Calculated properties

Q: What does r2SCAN give for an O atom (bonded to 4 In; 2.94 Å from the defect) at an O vacancy (charge +2; the missing O was bonded to 4 In; nearest metals In at 2.5 Å, In at 2.6 Å, In at 2.7 Å, In at 2.8 Å and Ga at 2.9 Å) in In-Ga-O in the amorphous phase (In:Ga at. ratio 3:1) (remark: such values missed their lab check; a learned potential made the glass)?
A: The electric quadrupole coupling constant C_Q of the O-17 nucleus is 2.56 MHz and the η_Q is 0.58.

Q: What does r²SCAN on HSE06 geometries give for a titanium dopant on a silicon site complexed with an oxygen interstitial (Ti_Si–O_i) in 4H-SiC (4H polytype, charge -1, spin 1/2, on the quasi-cubic site of Si, about Cs symmetry, nucleus: Si with 4 C at 1.87 to 1.89 Å, 5.21 Å from the atom with the most spin) (remark: this charge is never the stable one; sensitive to the k-mesh)?
A: The Voronoi spin population of the atom is 0.008 electrons.

Q: What does LDA give for polar orthorhombic (Pca21) ZrO2 with Tb on 6.25% of the cation sites and compensating vacancies on 1.56% of the O sites (no applied stress, one quasirandom Zr30Tb2O63 supercell, single-domain homogeneous reversal by way of the T phase (P4_2/nmc)) (remark: the same calculation in r2SCAN+rVV10 missed its lab check; real films switch at far lower fields)?
A: The intrinsic E_c from the steepest slope of the path (forward) is 10.1 MV/cm and the intrinsic coercive field for backward switching, from the steepest slope of the energy path is 8.8 MV/cm.

Task: estimate the ωB97M-V//r²SCAN+rVV10 result for the reaction Y(OCH3)2* + F* + Si(CH3)3(OCH3)(g) → Y(OCH3)3* + SiF(CH3)3(g) at a top Y atom (originally bonded to 3 O and 3 F) on F-covered bixbyite Y2O3(111) with 3.1 F atoms per nm² (periodic surface cell, 1.94 nm² in area) (remark: not checked against measurements).
Answer: ligand uptake energy (negative = exothermic) 0.01 eV

Q: What does one-shot HSE06 on r²SCAN+rVV10 orbitals and geometries give for a free-standing (100) film of 6 cation layers cut from polar orthorhombic (Pca21) Hf0.5Zr0.5O2 (polar axis c, Hf and Zr in alternate planes, 1×2 cell, bare, doped with 1 Ba for Hf and 1 O vacancy per 51 Å² cell, dopants in the second cation layer at the face with the lower vacuum level before doping) (remark: not checked against measurements; includes a lasting rearrangement of the host; the k-mesh can miss a band edge)?
A: The I_P at the higher-vacuum-level face (pre-doping) is 8.36 eV, the IE at the face with the lower vacuum level in the undoped film is 7.84 eV, the EA of the face with the higher vacuum level before doping is 3.14 eV, the E_A at the face with the lower vacuum level prior to doping is 2.63 eV and the calculated energy band gap (counting any surface states) is 5.2 eV.

Q: What does rev-vdW-DF2 give for the band of the antisymmetric Rh-C stretch of C bonded to O and three Rh (mixed with the skeletal bend at C bonded to O and three Rh; one mode per cell) at the reacting site after the step Ni(CO)4 → Ni(CO)3* + CO* on uncovered (111) face of rhodium (computational cell 1.0 nm² in area) (remark: the product may have lower forms)?
A: The d_avg of the bonds involved in the stretching mode is 2.076 angstrom.

Q: What does r²SCAN on HSE06 geometries give for an yttrium dopant on a germanium site (Y_Ge) in α-quartz GeO2 (charge +2, spin 3/2, about C1 symmetry, nucleus: Ge with 4 O at 1.74 to 1.79 Å, 1.79 Å from the atom with the most spin) (remark: a lower, rearranged state exists; a state with opposed spins is lower; the ground state is unsure)?
A: The Voronoi spin population of the atom is -0.011 electrons.

Task: estimate the r²SCAN ΔSCF on r²SCAN+rVV10 geometries result for a C atom (in C4H10AlO; bonded to H, O and 2 C) of the adsorbed product of the step AlMe2(OiPr) → AlMe(OiPr)* + Me* on bare Pt(111) (coverage 0.94 per nm²) (remark: its lab check passed, but had no case like this; the program warned about the relaxation's electronic state; the product may have lower forms).
Answer: C 1s binding energy (referenced to the Fermi level, calibrated to one measured line) 285.43 eV

Task: estimate the r2SCAN result for Ia-3 In2O3 containing 1.9×10²¹ I atoms/cm³ in place of 4.17% of the O atoms (periodic array of neutral dopants, at the undoped r2SCAN lattice, site symmetry 1) (remark: not checked against measurements).
Answer: average bond length around I 2.680 angstrom, smallest first-neighbour distance around iodine 2.557 angstrom, longest bond distance from I to its first coordination shell 2.803 angstrom, magnitude of the I off-centring from the lattice site 0.43 angstrom and mean undoped-host bond length at the substitution site 2.188 angstrom

Q: What does B2GP-PLYP-D3(BJ)//ωB97X-D3(BJ) give for the gas-phase dissociative electron attachment e⁻ + Hf(CF3)(NMe2)3 → Hf(CF3)(NMe2)2 + NMe2⁻ (remark: not checked against measurements)?
A: The thermochemical onset at 0 K is 4.01 eV.

Q: What does r²SCAN+rVV10 give for a C atom (in CO2; bonded to 2 O, and to Si of the surface) of reacted CO2 (inserted into a surface Si-Si bond) on Si(100)-(2×1):H,NH2 with one of each on every dimer and all NH2 along the same edge of the row (coverage 0.85 × 10¹⁴ cm⁻²) (remark: other products may be lower)?
A: The minimum bond distance r_min(C–O) is 1.21 angstrom, the largest bonded C–O distance is 1.35 angstrom, the interatomic distance of the C-Si bond (adsorbate to substrate) is 1.93 angstrom and the vertical distance above the highest heavy atom of the adsorbate-free surface is -0.2 angstrom.

Q: What does HSE06-D3(BJ)//r²SCAN+rVV10 give for the ligand transfer F* + Sn(acac)2 → acac* + SnF(acac), which hands acac to a top Hf atom (originally bonded to 6 F) on amorphous HfOF2 (1.39 nm² cell) (remark: r2SCAN+rVV10 missed its lab check on barriers; a lower path may exist; a more strongly bound state lies off this path; one site of one small amorphous model)?
A: The overall activation energy with desorption included, taken as the largest climb from any state to a later one is 0.85 eV.